r²SCAN+rVV10 run on bare GaAs(110), Cl atom (in Cl3Ti; bonded to Ti; one of 3 alike) of the adsorbed product of the step TiCl4 → TiCl3* + Cl*, coverage 0.74 per nm² (remark: the product may have lower forms) finished: length of the Cl–Ti bond = 2.21 Å, Δz above the uppermost heavy atom of the adsorbate-free surface = 1.6 Å